Simulation summary

We ran PBEsol+D3 on Sr2SnS3 (#15) (remark: doubtful: it includes the strain energy of another functional's geometry) and found that its heat of formation is -1.8 eV per atom.

When KGaS2 (I-42d) is calculated with HSE06, the heat of formation is -1.1 eV per atom.

When Fe2Pd4SeS3 (#8) is calculated with PBEsol, the heat of formation is -0.4 eV per atom.

When Rb4KNaLi2Te4 (I-42m) is calculated with PET-OMat-S (machine-learned potential), the heat of formation is -1.0 eV per atom.

When Fe5Sn (#164) is calculated with LDA, the heat of formation is 0.0 eV per atom.

We ran WC on TiPtGe (P4/nmm) (remark: doubtful: it includes the strain energy of another functional's geometry) and found that its heat of formation is -0.6 eV per atom.

We ran TPSS on BaTlO3 (#221) and found that its heat of formation is -1.3 eV per atom.

When Hf5S3Se6Te (#156) is calculated with r2SCAN+rVV10, the heat of formation is -1.6 eV per atom.